Relaxed structures from a DFT study of W on Hf's site near the interface of amorphous HfO2 on monolayer WS2

They can include metastable forms and reference structures, such as a clean host or a free molecule. Learned potentials proposed many of the starting structures, and made any amorphous part.

A periodic cell (H8Hf45O96S32W17, charge -2, net moment 2 μB), relaxed in r2SCAN+rVV10:
198
Lattice="12.6808 0 0 0 10.9819 0 0 0 19.6542" pbc="T T T"
S 1.406 1.393 1.534
S 4.555 1.4 1.538
S 7.72 1.389 1.494
S 10.925 1.391 1.52
S 2.993 4.14 1.542
S 6.14 4.135 1.516
S 9.341 4.12 1.478
S 12.523 4.127 1.506
S 1.417 6.884 1.516
S 7.722 6.884 1.496
S 10.918 6.875 1.48
S 3.002 9.641 1.53
S 6.151 9.647 1.527
S 9.332 9.643 1.516
S 12.536 9.64 1.468
S 4.545 6.908 1.557
W 9.314 5.945 3.034
W 10.967 8.724 3.032
W 12.495 0.446 3.076
W 2.979 0.48 3.103
W 6.148 0.474 3.09
W 9.31 0.492 3.062
W 1.419 3.229 3.103
W 4.566 3.228 3.101
W 7.757 3.232 3.051
W 10.912 3.233 3.063
W 2.98 5.959 3.103
W 6.15 5.968 3.076
W 12.503 5.963 3.058
W 1.397 8.717 3.07
W 4.592 8.738 3.106
W 7.716 8.712 3.065
S 1.371 1.38 4.645
S 7.736 1.41 4.631
S 10.891 1.396 4.63
S 6.179 4.141 4.636
S 9.336 4.141 4.611
S 12.491 4.15 4.635
S 1.393 6.886 4.641
S 7.754 6.878 4.616
S 10.891 6.88 4.58
S 9.345 9.603 4.575
S 12.512 9.611 4.633
S 4.571 1.396 4.663
S 3.001 4.142 4.681
S 4.58 6.887 4.655
S 2.978 9.623 4.655
S 6.179 9.639 4.673
H 9.045 10.113 6.694
H 11.353 7.528 6.81
H 8.64 5.16 7.013
O 2.463 2.061 7.273
O 12.157 7.6 7.342
O 11.782 10.763 7.333
O 11.952 2.637 7.424
O 9.071 10.795 7.377
H 6.199 5.463 7.474
Hf 10.531 1.32 7.599
O 1.592 4.768 7.575
O 6.561 6.346 7.664
O 3.61 6.612 7.678
O 8.825 2.759 7.838
O 5.309 3.867 7.828
O 4.255 9.786 7.827
O 1.845 9.767 7.988
O 10.923 5.099 8.088
Hf 3.027 0.504 8.333
O 5.118 1.085 8.256
Hf 3.575 4.706 8.298
Hf 0.976 2.862 8.37
Hf 12.547 9.382 8.417
W 9.24 4.586 8.452
Hf 0.16 5.888 8.504
O 7.511 9.011 8.471
Hf 6.594 2.521 8.625
Hf 3.223 8.22 8.665
Hf 5.921 10.224 8.859
O 1.297 7.472 9.089
O 7.44 0.662 9.28
O 0.998 1.108 9.315
Hf 7.164 7.148 9.303
O 9.069 6.398 9.369
O 10.662 8.864 9.399
Hf 9.061 10.048 9.435
O 10.36 0.745 9.485
O 7.596 4.299 9.486
O 2.876 3.239 9.636
O 5.26 8.113 9.615
O 0.445 4.329 9.767
O 3.701 5.542 10.184
O 3.125 0.17 10.335
O 12.096 6.54 10.351
O 0.422 9.683 10.39
O 5.935 2.565 10.507
O 11.225 3.104 10.754
O 3.029 8.269 10.797
O 8.381 8.459 10.845
O 5.725 10.548 10.792
O 6.49 6.168 11.04
Hf 10.166 7.223 10.979
Hf 1.099 0.534 11.228
O 8.428 2.561 11.202
Hf 0.809 7.891 11.183
Hf 4.608 6.952 11.325
O 8.77 10.867 11.348
Hf 10.215 1.619 11.352
Hf 7.01 1.053 11.497
Hf 2.951 4.018 11.501
Hf 6.917 4.132 11.541
Hf 12.106 4.643 11.617
O 10.327 5.434 11.749
O 1.475 5.433 11.943
Hf 3.986 10.164 11.874
O 1.76 2.316 12.124
O 11.585 8.203 12.134
O 11.994 0.717 12.242
O 4.907 4.266 12.306
O 5.228 8.588 12.511
O 2.042 10.278 12.527
Hf 8.224 9.292 12.766
O 4.55 0.623 13.04
O 1.488 7.904 13.039
O 6.773 2.442 13.124
O 8.144 4.684 13.085
O 3.731 6.552 13.142
O 9.197 7.422 13.054
O 7.107 10.868 13.254
O 9.793 1.697 13.372
O 12.316 3.642 13.448
O 9.92 9.831 13.538
O 2.772 4.045 13.708
O 12.253 6.241 13.815
Hf 1.751 6.087 14.009
Hf 11.01 7.94 14.081
Hf 11.152 0.352 14.16
Hf 1.301 2.619 14.175
O 6.009 5.971 14.222
Hf 8.513 3.02 14.314
Hf 8.035 6.302 14.447
Hf 4.993 7.745 14.368
Hf 1.582 9.459 14.407
Hf 5.867 0.904 14.493
Hf 4.646 4.468 14.455
O 7.142 8.333 14.454
O 12.226 9.564 14.579
O 1.691 0.549 14.703
O 3.544 9.121 14.854
O 4.742 2.506 15.165
Hf 11.568 4.798 15.215
O 9.998 6.194 15.172
O 12.422 1.768 15.379
O 0.956 4.582 15.387
O 1.392 7.544 15.424
O 10.163 3.292 15.504
O 3.457 5.859 15.48
O 7.5 1.801 15.586
O 7.806 4.538 15.556
O 5.673 10.32 15.729
O 10.162 0.54 15.848
O 9.908 8.718 15.915
O 2.246 2.602 16.15
O 5.217 7.802 16.398
O 11.989 6.533 16.52
O 7.833 6.937 16.52
O 5.288 4.509 16.617
Hf 7.058 8.897 16.623
Hf 1.263 0.735 16.75
O 1.631 9.687 16.675
Hf 3.88 9.533 16.876
Hf 11.2 2.101 17.063
Hf 4.217 2.477 17.132
O 11.82 4.087 17.197
Hf 10.17 7.129 17.155
O 8.053 10.529 17.202
O 3.327 0.545 17.338
Hf 1.219 3.996 17.343
Hf 0.827 7.74 17.283
O 12.055 0.138 17.44
Hf 7.196 5.071 17.371
Hf 10.241 10.194 17.394
Hf 3.804 6.016 17.459
Hf 7.727 1.559 17.553
O 3.056 7.934 17.838
O 1.643 5.938 17.884
O 5.78 1.589 17.958
O 11.592 8.498 17.964
O 0.537 2.22 18.053
O 3.25 4.019 18.075
O 9.728 1.284 18.227
O 7.82 3.44 18.189
O 5.627 9.429 18.182
O 9.167 5.661 18.251
O 8.939 8.514 18.293
O 5.662 6.089 18.537
H 5.827 10.282 18.595
H 9.547 4.892 18.692
H 5.816 6.84 19.123
H 8.827 8.381 19.24

A periodic cell (H8Hf45O96S32W17), relaxed in r2SCAN+rVV10:
198
Lattice="12.6808 0 0 0 10.9819 0 0 0 19.6542" pbc="T T T"
S 1.337 1.55 1.538
S 4.492 1.554 1.541
S 7.662 1.551 1.519
S 10.851 1.557 1.545
S 6.082 4.283 1.532
S 9.268 4.27 1.528
S 12.439 4.277 1.532
S 1.345 7.033 1.515
S 7.662 7.032 1.504
S 10.85 7.018 1.49
S 4.489 7.055 1.545
S 2.931 9.8 1.524
S 6.08 9.805 1.539
S 9.264 9.809 1.512
S 12.45 9.798 1.491
S 2.917 4.29 1.556
W 10.869 8.86 3.039
W 2.912 0.638 3.106
W 6.085 0.64 3.101
W 9.248 0.644 3.084
W 12.432 0.623 3.092
W 1.336 3.371 3.115
W 4.504 3.377 3.109
W 7.677 3.38 3.088
W 10.844 3.384 3.109
W 2.922 6.126 3.103
W 6.085 6.126 3.084
W 9.255 6.115 3.061
W 12.435 6.122 3.073
W 1.339 8.867 3.069
W 4.508 8.879 3.1
W 7.665 8.866 3.065
S 1.334 7.044 4.647
S 7.679 7.042 4.63
S 10.831 7.038 4.604
S 9.274 9.754 4.585
S 12.436 9.757 4.62
S 1.312 1.532 4.66
S 4.502 1.547 4.673
S 10.823 1.537 4.668
S 7.67 1.557 4.663
S 2.93 4.298 4.679
S 6.098 4.305 4.654
S 9.254 4.307 4.659
S 12.429 4.313 4.663
S 4.515 7.045 4.659
S 2.911 9.779 4.656
S 6.103 9.784 4.662
H 9.091 10.201 6.683
H 11.345 7.425 6.888
O 2.509 2.005 7.254
H 6.332 5.359 7.426
O 12.169 7.511 7.388
O 9.076 10.848 7.402
O 11.789 10.777 7.352
O 11.951 2.713 7.467
O 1.601 4.747 7.65
O 6.698 6.248 7.574
Hf 10.542 1.351 7.686
O 3.649 6.553 7.662
O 5.348 3.798 7.819
H 11.144 4.135 7.814
O 4.296 9.727 7.821
O 1.876 9.721 7.978
Hf 3.112 0.461 8.317
O 5.182 1.017 8.262
O 8.967 2.799 8.262
Hf 3.634 4.661 8.3
O 10.906 4.953 8.328
Hf 1.055 2.816 8.366
Hf 12.58 9.362 8.377
O 7.575 8.904 8.482
Hf 0.173 5.837 8.588
Hf 3.254 8.164 8.643
Hf 6.67 2.529 8.665
Hf 5.979 10.143 8.839
O 1.325 7.422 9.112
O 7.483 0.597 9.312
O 0.996 1.071 9.297
Hf 7.196 6.989 9.273
O 10.671 8.75 9.391
Hf 9.097 9.991 9.432
O 10.468 0.627 9.531
O 7.418 4.349 9.55
O 9.083 6.186 9.483
O 2.904 3.177 9.615
O 5.303 8.015 9.571
W 9.448 4.205 9.675
O 0.444 4.196 9.855
O 3.758 5.47 10.191
O 3.14 0.144 10.324
O 0.399 9.674 10.349
O 12.16 6.495 10.439
O 5.957 2.493 10.528
O 10.93 3.171 10.496
O 3.063 8.251 10.768
O 8.44 8.447 10.849
O 5.747 10.492 10.776
Hf 10.193 7.236 10.97
O 8.531 2.665 11.064
O 6.513 6.184 11.123
Hf 1.145 0.489 11.192
Hf 0.843 7.919 11.177
Hf 4.627 6.929 11.314
Hf 7.027 0.989 11.449
Hf 10.255 1.498 11.373
O 8.841 10.874 11.352
Hf 2.988 3.938 11.5
O 10.253 5.274 11.504
Hf 6.884 4.12 11.582
Hf 12.161 4.632 11.64
Hf 4.007 10.134 11.87
O 1.508 5.335 11.951
O 1.796 2.248 12.103
O 11.602 8.197 12.135
O 12.016 0.748 12.208
O 4.915 4.185 12.336
O 5.228 8.559 12.505
O 2.035 10.181 12.482
Hf 8.248 9.225 12.78
O 4.552 0.596 13.031
O 9.259 7.336 13.022
O 1.496 7.824 13.025
O 6.862 2.361 13.072
O 8.186 4.629 13.099
O 3.75 6.497 13.139
O 7.103 10.792 13.203
O 9.773 1.63 13.34
O 12.28 3.509 13.35
O 9.938 9.772 13.545
O 12.19 6.093 13.647
O 2.791 3.966 13.703
Hf 1.787 6.016 13.988
Hf 1.317 2.542 14.148
Hf 11.043 7.879 14.088
Hf 11.166 0.306 14.175
O 6.015 5.909 14.23
Hf 8.515 2.969 14.332
Hf 8.045 6.237 14.439
Hf 5.019 7.698 14.352
O 7.179 8.266 14.423
Hf 1.6 9.392 14.388
Hf 5.895 0.839 14.474
Hf 4.65 4.41 14.481
O 12.243 9.529 14.558
O 1.702 0.49 14.668
O 3.559 9.066 14.836
O 4.784 2.445 15.165
Hf 11.555 4.728 15.173
O 9.99 6.117 15.159
O 0.931 4.504 15.315
O 12.43 1.712 15.359
O 1.383 7.479 15.375
O 10.181 3.217 15.481
O 3.435 5.776 15.486
O 7.508 1.733 15.584
O 7.798 4.48 15.563
O 5.701 10.253 15.7
O 10.171 0.483 15.838
O 9.924 8.66 15.906
O 2.258 2.543 16.116
O 11.988 6.522 16.385
O 5.231 7.75 16.377
O 7.847 6.889 16.517
O 5.283 4.455 16.631
Hf 7.071 8.845 16.62
O 1.64 9.622 16.641
Hf 1.275 0.673 16.724
Hf 3.891 9.463 16.862
Hf 11.213 2.048 17.059
Hf 4.226 2.409 17.129
Hf 10.179 7.063 17.136
O 11.822 4.056 17.164
Hf 0.831 7.684 17.25
O 8.071 10.469 17.205
O 3.332 0.482 17.316
Hf 1.222 3.938 17.296
O 12.068 0.075 17.419
Hf 7.195 5.027 17.38
Hf 10.255 10.132 17.395
Hf 3.797 5.941 17.463
Hf 7.732 1.504 17.556
O 3.055 7.868 17.811
O 1.62 5.876 17.85
O 5.787 1.524 17.961
O 0.533 2.172 18.017
O 11.622 8.408 17.951
O 3.235 3.949 18.066
O 9.744 1.227 18.217
O 7.82 3.389 18.183
O 5.64 9.358 18.171
O 9.171 5.612 18.251
O 8.987 8.463 18.302
O 5.651 6.055 18.541
H 5.836 10.2 18.608
H 9.545 4.84 18.69
H 5.799 6.841 19.082
H 8.872 8.273 19.239

A periodic cell (H8Hf45O96S32W17, charge -1, net moment 1 μB), relaxed in r2SCAN+rVV10:
198
Lattice="12.6808 0 0 0 10.9819 0 0 0 19.6542" pbc="T T T"
S 1.352 1.418 1.53
S 4.499 1.423 1.528
S 7.672 1.415 1.491
S 10.871 1.419 1.519
S 9.281 4.148 1.489
S 2.925 4.163 1.547
S 6.083 4.162 1.504
S 12.463 4.155 1.508
S 1.359 6.912 1.514
S 4.493 6.924 1.54
S 7.672 6.908 1.49
S 10.867 6.897 1.477
S 2.94 9.669 1.524
S 6.09 9.665 1.534
S 9.279 9.677 1.508
S 12.465 9.666 1.491
W 7.685 3.25 3.049
W 9.268 5.987 3.039
W 10.878 8.733 3.038
W 2.925 0.507 3.103
W 6.096 0.511 3.084
W 9.263 0.517 3.063
W 12.446 0.495 3.084
W 1.347 3.244 3.106
W 4.517 3.25 3.095
W 10.863 3.255 3.068
W 2.93 5.996 3.102
W 6.098 5.995 3.067
W 12.448 5.993 3.062
W 1.351 8.74 3.074
W 4.516 8.748 3.098
W 7.682 8.736 3.06
S 7.682 1.434 4.632
S 10.835 1.422 4.637
S 6.119 4.171 4.635
S 9.267 4.167 4.609
S 12.433 4.179 4.644
S 1.339 6.912 4.649
S 7.694 6.907 4.619
S 10.841 6.901 4.595
S 9.286 9.635 4.584
S 12.442 9.636 4.625
S 1.324 1.406 4.659
S 4.518 1.422 4.663
S 2.941 4.165 4.672
S 4.53 6.91 4.652
S 2.925 9.65 4.659
S 6.117 9.658 4.654
H 9.12 10.165 6.701
H 9.129 5.781 6.834
H 11.159 7.531 7.015
O 2.468 2.064 7.258
O 11.983 2.617 7.372
O 12.05 7.596 7.381
O 11.71 10.797 7.358
O 9.037 10.867 7.357
Hf 10.469 1.42 7.616
O 1.575 4.772 7.562
O 3.682 6.592 7.642
O 8.792 2.892 7.705
H 6.379 5.325 7.712
O 5.339 3.921 7.845
O 7.12 5.977 7.789
O 4.255 9.784 7.827
O 1.837 9.752 7.953
O 10.86 4.95 8.143
O 5.126 1.115 8.229
W 9.075 4.838 8.235
Hf 3.021 0.497 8.323
Hf 3.565 4.694 8.286
Hf 0.976 2.852 8.368
Hf 12.525 9.414 8.401
Hf 0.111 5.861 8.492
O 7.516 9.04 8.453
Hf 6.637 2.563 8.642
Hf 3.226 8.193 8.639
Hf 5.935 10.281 8.813
O 1.317 7.419 9.045
O 7.455 0.706 9.274
O 1.009 1.087 9.3
O 9.114 6.494 9.343
Hf 7.206 7.232 9.407
O 10.666 8.915 9.418
Hf 9.067 10.085 9.423
O 10.316 0.809 9.484
O 7.64 4.253 9.545
O 5.276 8.018 9.541
O 2.871 3.224 9.625
O 0.432 4.324 9.752
O 3.701 5.528 10.162
O 3.144 0.163 10.317
O 12.102 6.545 10.336
O 0.452 9.666 10.369
O 5.949 2.563 10.525
O 3.059 8.255 10.763
O 8.364 8.441 10.836
O 5.758 10.501 10.75
O 11.351 3.011 10.853
Hf 10.195 7.217 11
O 6.531 6.189 11.075
Hf 1.107 0.524 11.227
Hf 0.838 7.874 11.153
O 8.445 2.525 11.277
Hf 4.615 6.908 11.323
O 8.767 10.844 11.344
Hf 10.229 1.595 11.393
Hf 6.994 1.048 11.515
Hf 2.969 3.993 11.494
Hf 6.963 4.126 11.538
Hf 12.13 4.628 11.627
O 10.341 5.412 11.72
Hf 4.011 10.156 11.849
O 1.499 5.412 11.929
O 1.777 2.298 12.124
O 11.617 8.192 12.136
O 12.014 0.65 12.263
O 4.921 4.301 12.284
O 5.242 8.57 12.482
O 2.077 10.276 12.516
Hf 8.247 9.29 12.773
O 4.642 0.635 12.964
O 9.224 7.414 13.044
O 1.505 7.895 13.015
O 8.183 4.68 13.094
O 3.743 6.554 13.145
O 6.772 2.457 13.151
O 7.148 10.87 13.273
O 9.831 1.675 13.412
O 12.342 3.631 13.468
O 9.946 9.815 13.546
O 2.797 4.028 13.699
O 12.274 6.221 13.798
Hf 1.772 6.073 13.998
Hf 11.04 7.924 14.083
Hf 11.186 0.328 14.184
Hf 1.323 2.608 14.18
O 6.028 5.963 14.226
Hf 8.539 3.011 14.313
Hf 4.671 4.453 14.444
Hf 8.056 6.29 14.444
Hf 5.018 7.742 14.352
O 7.164 8.329 14.442
Hf 1.609 9.446 14.392
Hf 5.889 0.909 14.496
O 12.254 9.536 14.603
O 1.71 0.537 14.701
O 3.576 9.13 14.837
O 4.747 2.491 15.167
Hf 11.593 4.786 15.213
O 10.018 6.186 15.168
O 12.446 1.753 15.395
O 0.982 4.574 15.39
O 1.437 7.532 15.408
O 10.182 3.285 15.522
O 3.478 5.827 15.477
O 7.52 1.792 15.588
O 7.829 4.53 15.561
O 5.699 10.323 15.733
O 10.184 0.526 15.871
O 9.915 8.716 15.929
O 2.267 2.589 16.158
O 5.24 7.801 16.381
O 12.014 6.542 16.486
O 7.849 6.934 16.52
O 5.31 4.489 16.63
Hf 7.085 8.898 16.605
O 1.659 9.675 16.666
Hf 1.283 0.722 16.753
Hf 3.904 9.522 16.866
Hf 11.222 2.096 17.073
Hf 4.237 2.467 17.139
Hf 10.193 7.118 17.148
O 11.843 4.089 17.206
O 8.072 10.519 17.238
O 3.348 0.533 17.347
Hf 1.241 3.988 17.343
Hf 0.853 7.732 17.265
Hf 7.209 5.068 17.367
Hf 3.822 6.001 17.45
Hf 10.264 10.183 17.41
O 12.079 0.127 17.462
Hf 7.75 1.557 17.551
O 3.085 7.924 17.835
O 1.661 5.932 17.887
O 5.804 1.579 17.97
O 11.624 8.477 17.971
O 0.558 2.215 18.064
O 3.271 4.009 18.089
O 9.748 1.288 18.247
O 7.827 3.44 18.205
O 5.657 9.403 18.182
O 9.192 5.656 18.256
O 8.977 8.495 18.311
O 5.678 6.123 18.539
H 9.575 4.856 18.635
H 5.864 10.262 18.578
H 5.833 6.978 18.96
H 8.851 8.299 19.244

A periodic cell (H8Hf45O96S32W17, charge -2), relaxed in r2SCAN+rVV10:
198
Lattice="12.6808 0 0 0 10.9819 0 0 0 19.6542" pbc="T T T"
S 1.262 1.595 1.545
S 4.418 1.595 1.53
S 7.593 1.595 1.508
S 10.783 1.604 1.55
S 2.842 4.33 1.543
S 6.015 4.315 1.529
S 9.202 4.318 1.512
S 12.361 4.314 1.537
S 1.267 7.074 1.512
S 4.419 7.088 1.531
S 7.593 7.068 1.501
S 10.777 7.056 1.497
S 2.853 9.839 1.516
S 6.015 9.842 1.523
S 12.376 9.847 1.491
S 9.194 9.855 1.509
W 10.799 8.91 3.04
W 2.842 0.678 3.101
W 6.01 0.675 3.085
W 9.173 0.689 3.078
W 12.362 0.665 3.101
W 1.273 3.419 3.119
W 4.424 3.415 3.101
W 7.625 3.428 3.086
W 10.753 3.431 3.113
W 9.178 6.144 3.067
W 2.848 6.161 3.094
W 6.014 6.161 3.074
W 12.362 6.161 3.077
W 1.262 8.91 3.066
W 4.441 8.922 3.084
W 7.597 8.905 3.058
S 7.589 1.591 4.649
S 6.026 4.338 4.649
S 1.266 7.084 4.642
S 4.442 7.087 4.644
S 7.601 7.085 4.626
S 10.755 7.079 4.605
S 2.844 9.816 4.647
S 9.201 9.801 4.586
S 12.366 9.803 4.628
S 1.25 1.578 4.669
S 4.434 1.586 4.663
S 10.745 1.579 4.662
S 2.864 4.343 4.679
S 12.354 4.35 4.666
S 9.175 4.357 4.686
S 6.033 9.824 4.651
H 9.277 10.256 6.727
H 11.322 7.681 6.809
O 2.549 2.188 7.342
O 11.934 2.647 7.285
O 12.165 7.75 7.277
O 11.618 10.911 7.326
H 6.626 5.459 7.415
O 9.015 10.904 7.393
O 8.534 2.803 7.54
O 1.513 4.82 7.589
Hf 10.359 1.556 7.688
O 10.744 5.296 7.723
O 7.405 5.98 7.679
O 3.667 6.533 7.688
O 4.256 9.769 7.844
O 5.283 3.874 7.89
O 1.838 9.768 7.896
O 5.14 1.056 8.23
Hf 3.013 0.51 8.319
Hf 0.893 2.875 8.332
Hf 3.512 4.636 8.327
W 9.18 4.592 8.313
Hf 12.502 9.562 8.338
Hf 0.028 5.95 8.415
O 7.572 8.977 8.474
Hf 6.595 2.523 8.595
Hf 3.194 8.185 8.588
Hf 5.959 10.204 8.819
H 10.161 3.435 9.139
O 1.306 7.43 9.051
O 0.972 1.054 9.193
O 7.473 0.641 9.312
O 10.702 8.882 9.335
Hf 7.31 7.144 9.392
Hf 9.125 10.04 9.416
O 10.339 0.799 9.517
O 7.655 4.155 9.542
O 9.161 6.277 9.482
O 5.353 7.968 9.486
O 0.089 4.315 9.575
O 2.656 3.283 9.717
O 3.81 5.422 10.221
O 3.097 0.237 10.313
O 12.128 6.554 10.341
O 0.412 9.738 10.319
O 5.991 2.489 10.54
O 3.088 8.282 10.683
O 5.711 10.484 10.742
O 8.433 8.354 10.828
O 11.933 2.553 11.044
O 6.546 6.122 11.055
Hf 10.236 7.034 11.059
Hf 0.797 7.971 11.11
Hf 0.997 0.626 11.186
Hf 4.653 6.946 11.239
O 8.548 2.486 11.28
Hf 10.314 1.538 11.427
O 8.878 10.778 11.369
Hf 7.081 0.972 11.459
Hf 7.002 4.047 11.544
Hf 3.077 3.918 11.575
Hf 12.259 4.46 11.59
O 10.464 5.19 11.736
Hf 3.942 10.173 11.829
O 1.524 5.229 11.919
O 1.876 2.214 12.211
O 11.613 8.154 12.157
O 11.979 0.392 12.334
O 5.025 4.123 12.382
O 1.975 10.239 12.443
O 5.184 8.557 12.477
Hf 8.292 9.199 12.762
O 4.552 0.574 13.039
O 3.778 6.445 13.05
O 9.268 7.291 13.039
O 1.549 7.816 12.95
O 6.866 2.32 13.137
O 8.213 4.606 13.11
O 7.11 10.742 13.187
O 9.878 1.607 13.435
O 12.399 3.556 13.518
O 9.932 9.714 13.636
O 2.846 3.979 13.756
O 12.317 6.165 13.81
Hf 1.805 6.014 13.973
Hf 11.074 7.844 14.119
Hf 11.197 0.228 14.234
Hf 1.375 2.537 14.219
O 6.063 5.904 14.225
Hf 8.576 2.937 14.337
Hf 4.999 7.65 14.309
Hf 1.625 9.389 14.342
Hf 5.92 0.837 14.447
O 7.192 8.251 14.408
Hf 4.728 4.385 14.473
Hf 8.082 6.22 14.462
O 12.282 9.444 14.646
O 1.745 0.46 14.713
O 3.585 9.071 14.811
O 4.812 2.422 15.191
Hf 11.638 4.721 15.217
O 10.048 6.117 15.189
O 12.473 1.656 15.418
O 1.034 4.527 15.417
O 3.548 5.844 15.438
O 1.473 7.476 15.37
O 10.219 3.218 15.537
O 7.559 1.703 15.594
O 7.844 4.462 15.576
O 5.737 10.272 15.717
O 10.184 0.458 15.922
O 9.956 8.643 15.979
O 2.299 2.511 16.177
O 5.259 7.753 16.338
O 12.058 6.484 16.472
O 7.872 6.889 16.539
O 5.336 4.447 16.635
Hf 7.086 8.842 16.565
O 1.694 9.605 16.66
Hf 1.308 0.642 16.763
Hf 3.927 9.458 16.839
Hf 11.251 2.027 17.094
Hf 4.275 2.381 17.151
O 11.879 4.026 17.213
Hf 10.254 7.053 17.182
Hf 0.904 7.672 17.246
O 8.092 10.414 17.295
O 3.381 0.461 17.351
Hf 1.278 3.921 17.359
Hf 7.238 5.012 17.386
Hf 3.857 5.945 17.435
O 12.108 0.055 17.488
Hf 10.299 10.109 17.463
Hf 7.784 1.471 17.559
O 3.121 7.864 17.817
O 1.708 5.87 17.879
O 5.839 1.506 17.983
O 11.718 8.402 17.98
O 0.584 2.145 18.07
O 3.311 3.942 18.08
O 7.844 3.367 18.195
O 9.221 5.58 18.247
O 5.678 9.301 18.163
O 9.776 1.223 18.277
O 9.128 8.423 18.407
O 5.695 6.09 18.534
H 5.902 10.131 18.608
H 9.596 4.79 18.653
H 5.848 6.946 18.955
H 9.06 8.207 19.341

A periodic cell (H8Hf45O96S32W17, charge -2), relaxed in r2SCAN+rVV10:
198
Lattice="12.6808 0 0 0 10.9819 0 0 0 19.6542" pbc="T T T"
S 9.413 4.095 1.448
S 12.647 9.621 1.395
S 1.457 1.384 1.536
S 4.621 1.397 1.535
S 7.785 1.372 1.472
S 10.991 1.378 1.502
S 3.065 4.142 1.54
S 6.199 4.126 1.504
S 12.595 4.129 1.495
S 1.481 6.881 1.515
S 7.779 6.873 1.489
S 10.969 6.897 1.493
S 3.072 9.637 1.527
S 6.215 9.643 1.516
S 9.393 9.624 1.503
S 4.605 6.905 1.556
W 9.371 0.483 3.049
W 7.824 3.214 3.032
W 10.989 3.222 3.046
W 9.354 5.905 3.021
W 12.566 5.962 3.049
W 11.095 8.796 3.022
W 12.538 0.371 3.056
W 3.047 0.474 3.095
W 6.222 0.469 3.082
W 1.486 3.241 3.098
W 4.636 3.225 3.1
W 3.044 5.959 3.107
W 6.214 5.958 3.07
W 1.462 8.718 3.068
W 4.662 8.732 3.105
W 7.766 8.696 3.057
S 10.94 6.906 4.545
S 1.412 1.364 4.615
S 7.811 1.405 4.624
S 10.944 1.392 4.636
S 6.252 4.129 4.631
S 9.408 4.104 4.594
S 12.55 4.15 4.624
S 1.447 6.884 4.639
S 7.815 6.865 4.604
S 9.406 9.588 4.567
S 4.637 1.39 4.657
S 3.069 4.14 4.689
S 4.649 6.88 4.656
S 3.048 9.623 4.652
S 6.248 9.638 4.676
S 12.611 9.598 4.692
H 8.994 10.197 6.633
H 8.939 5.356 6.68
H 11.406 7.531 6.706
O 2.432 2.044 7.287
O 11.948 2.68 7.434
O 12.099 7.582 7.383
O 9.051 10.841 7.354
O 11.776 10.801 7.4
Hf 10.535 1.364 7.542
O 1.53 4.769 7.581
O 3.644 6.601 7.615
O 8.862 3.004 7.748
H 6.404 5.361 7.696
O 5.302 3.96 7.84
O 7.167 5.979 7.832
O 4.227 9.751 7.864
O 1.818 9.702 8.001
O 5.032 1.12 8.246
O 10.775 5.028 8.152
Hf 2.963 0.458 8.322
Hf 3.52 4.722 8.254
W 9.003 4.81 8.261
Hf 0.968 2.849 8.391
Hf 12.52 9.367 8.432
Hf 0.069 5.847 8.507
O 7.488 9.038 8.462
Hf 6.487 2.561 8.695
Hf 3.21 8.155 8.681
Hf 5.916 10.301 8.77
O 1.298 7.373 9.1
O 7.396 0.746 9.223
O 0.978 1.08 9.326
O 10.262 0.83 9.444
O 9.071 6.385 9.432
O 10.629 8.913 9.433
Hf 9.042 10.101 9.399
Hf 7.177 7.259 9.463
O 2.845 3.252 9.623
O 7.557 4.216 9.565
O 5.247 7.93 9.556
O 0.397 4.307 9.79
O 3.624 5.578 10.134
O 3.117 0.151 10.318
O 12.039 6.533 10.339
O 0.448 9.633 10.401
O 5.823 2.563 10.561
O 5.745 10.451 10.706
O 11.168 3.099 10.838
O 3.054 8.249 10.814
O 8.342 8.436 10.837
Hf 10.168 7.238 11.037
O 6.537 6.195 11.118
Hf 1.082 0.513 11.244
Hf 0.817 7.825 11.188
O 8.332 2.501 11.296
O 8.673 10.855 11.312
Hf 10.144 1.607 11.362
Hf 4.6 6.839 11.378
Hf 2.885 4.036 11.473
Hf 6.872 1.042 11.556
Hf 6.905 4.128 11.569
Hf 12.069 4.637 11.643
O 10.321 5.465 11.83
Hf 3.99 10.123 11.824
O 1.447 5.488 11.931
O 1.73 2.321 12.118
O 11.598 8.193 12.148
O 11.962 0.688 12.215
O 4.844 4.435 12.234
O 5.251 8.562 12.471
O 2.094 10.317 12.55
Hf 8.211 9.322 12.781
O 4.756 0.633 12.858
O 1.472 7.935 13.046
O 8.145 4.7 13.089
O 9.186 7.455 13.063
O 6.683 2.528 13.173
O 3.7 6.608 13.21
O 7.185 10.934 13.331
O 9.793 1.709 13.389
O 12.312 3.659 13.465
O 9.926 9.848 13.509
O 2.755 4.061 13.684
O 12.251 6.263 13.842
Hf 1.731 6.11 14.035
Hf 11.003 7.957 14.104
Hf 11.154 0.371 14.164
Hf 1.291 2.639 14.19
O 5.987 5.997 14.228
Hf 8.496 3.032 14.313
Hf 5.009 7.801 14.368
Hf 1.578 9.477 14.416
Hf 5.854 0.934 14.526
Hf 4.621 4.494 14.466
Hf 8.022 6.314 14.45
O 7.138 8.359 14.46
O 12.221 9.579 14.587
O 1.682 0.572 14.707
O 3.543 9.157 14.848
O 4.667 2.495 15.143
Hf 11.55 4.813 15.229
O 9.983 6.211 15.175
O 12.406 1.784 15.379
O 0.939 4.593 15.398
O 1.396 7.563 15.44
O 10.142 3.307 15.508
O 7.792 4.552 15.55
O 3.408 5.808 15.515
O 7.471 1.819 15.592
O 5.649 10.326 15.72
O 10.148 0.548 15.84
O 9.896 8.729 15.906
O 2.219 2.62 16.163
O 5.196 7.814 16.398
O 11.974 6.558 16.523
O 7.816 6.946 16.515
O 5.275 4.492 16.595
Hf 7.044 8.902 16.651
O 1.618 9.703 16.676
Hf 1.244 0.752 16.761
Hf 3.862 9.547 16.887
Hf 11.179 2.115 17.066
Hf 4.191 2.498 17.134
O 11.798 4.106 17.202
Hf 10.15 7.147 17.164
O 8.034 10.547 17.176
O 3.308 0.56 17.339
Hf 0.807 7.761 17.301
O 12.037 0.15 17.43
Hf 1.196 4.014 17.36
Hf 7.188 5.075 17.371
Hf 10.221 10.212 17.394
Hf 3.778 6.025 17.476
Hf 7.705 1.566 17.567
O 3.037 7.945 17.839
O 5.756 1.604 17.943
O 1.616 5.957 17.897
O 11.559 8.519 17.963
O 0.507 2.235 18.054
O 3.228 4.035 18.083
O 9.713 1.283 18.218
O 7.817 3.446 18.18
O 9.147 5.672 18.243
O 5.605 9.446 18.183
O 8.893 8.533 18.274
O 5.647 6.064 18.52
H 5.801 10.28 18.634
H 9.523 4.933 18.738
H 5.783 6.703 19.231
H 8.789 8.444 19.229
